| formula | symmetry | case | theory | remark | result |
|---|---|---|---|---|---|
| orthorhombic Pb3CdSSe3 | No. 44 | sheet, 1 layer | r2SCAN+rVV10 | doubtful | E_vac − E_CBM 3.32 eV |
| cubic SnSiO4 | No. 216 | - | HSE | doubtful: the cell isn't fully relaxed | electron effective mass 0.50 m₀ |
| monoclinic RbSc5Te8 | No. 12 | Va_{Te}⁰ (site 2 of 4), 28-atom cell | r²SCAN | - | avg. 1NN radial relaxation around the defect (+ outward, − inward) 0.151 Å; max. displacement of host atoms 0.198 Å |
| monoclinic Ba3TcO6(010) surface | No. 12 | 6.0 Å film | r²SCAN | - | work function Φ 2.21 eV |